Q: What does r2SCAN meta-GGA give for GdTaB4 [P6/mmm, no. 191]?
A: The bulk elastic modulus is 228 GPa.

Q: What does r2SCAN meta-GGA give for MnZrS2 [P63/mmc, no. 194]?
A: The bulk elastic modulus is 108 GPa.

Task: estimate the DFT (PBE) result for Ta5B6 [Cmmm, no. 65].
Answer: bulk elastic modulus 293 GPa

Q: What does r2SCAN meta-GGA give for ReCoSi [Ama2]?
A: The bulk elastic modulus is 311 GPa.

Task: estimate the DFT (PBE) result for TbMg7 [Im-3m, no. 229].
Answer: bulk elastic modulus 37 GPa

Task: estimate the r2SCAN meta-GGA result for Ta4FeP [P4/mcc] (no spin).
Answer: bulk elastic modulus 231 GPa

Task: estimate the r2SCAN meta-GGA result for Ni3S4 [Fd-3m, no. 227].
Answer: bulk elastic modulus 101 GPa

Q: What does DFT (PBE) give for Li2NiF4 [Imma, no. 74]?
A: The bulk elastic modulus is 60 GPa.

Q: What does r2SCAN meta-GGA give for SrTiSiO5 [C2/c, no. 15]?
A: The bulk elastic modulus is 141 GPa.

Q: What does DFT (PBE) give for Li2SiO3 [C2/c, no. 15]?
A: The bulk elastic modulus is 144 GPa.

Q: What does r2SCAN meta-GGA give for BaAl2As2O7 [Cm, no. 8]?
A: The bulk elastic modulus is 47 GPa.

Q: What does r2SCAN+rVV10 give for AgHgBr3 [Cc, no. 9]?
A: The bulk elastic modulus is 19 GPa.

Task: estimate the DFT (PBE) result for LaZnGa [P63mc, no. 186].
Answer: bulk elastic modulus 61 GPa

Q: What does r2SCAN meta-GGA give for SrLa2Hg6 [P6/mmm, no. 191]?
A: The bulk elastic modulus is 52 GPa.

Q: What does DFT (PBE) give for Er2Ir6B [Cm, no. 8]?
A: The bulk elastic modulus is 214 GPa.

Q: What does r2SCAN meta-GGA give for CaB2O4 [C2/c, no. 15]?
A: The bulk elastic modulus is 85 GPa.

Q: What does r2SCAN meta-GGA give for Cr3B4 [Immm]?
A: The bulk elastic modulus is 238 GPa.

Q: What does r2SCAN meta-GGA give for Sc(CN2)Cl [Pmma, no. 51]?
A: The bulk elastic modulus is 33 GPa.

Q: What does r2SCAN meta-GGA give for CoRhGe2 [P21/m]?
A: The bulk elastic modulus is 158 GPa.

Task: estimate the r2SCAN+rVV10 result for spinel Y2CdSe4.
Answer: bulk elastic modulus 60 GPa

Q: What does r2SCAN+rVV10 give for FeGa2O4 [Fd-3m, no. 227]?
A: The bulk elastic modulus is 198 GPa.

Task: estimate the r2SCAN meta-GGA result for Li3Mg2Hf2B2 [P-6m2, no. 187].
Answer: bulk elastic modulus 47 GPa

Q: What does DFT (PBE) give for VOF [Pca21, no. 29]?
A: The bulk elastic modulus is 147 GPa.

Q: What does r2SCAN+rVV10 give for Sr2GeN2 [Cmce, no. 64]?
A: The bulk elastic modulus is 71 GPa.

Task: estimate the r2SCAN meta-GGA result for Mg3Ni7B2 [R-3m, no. 166].
Answer: bulk elastic modulus 146 GPa

Q: What does DFT (PBE) give for EuNi5P3 [Cmcm, no. 63]?
A: The bulk elastic modulus is 151 GPa.

Task: estimate the r2SCAN meta-GGA result for PtSnTe [P213, no. 198].
Answer: bulk elastic modulus 106 GPa

Task: estimate the r2SCAN meta-GGA result for Sc3BeC4 [Immm, no. 71].
Answer: bulk elastic modulus 167 GPa

Task: estimate the r2SCAN meta-GGA result for Be4MoO3N2 [P3m1, no. 156].
Answer: bulk elastic modulus 247 GPa

Q: What does r2SCAN meta-GGA give for VCoB3 [Cmcm, no. 63]?
A: The bulk elastic modulus is 307 GPa.

Task: estimate the r2SCAN meta-GGA result for ThO [Fm-3m, no. 225].
Answer: bulk elastic modulus 173 GPa

Task: estimate the r2SCAN meta-GGA result for Li2CeN2 [P-3m1, no. 164].
Answer: bulk elastic modulus 118 GPa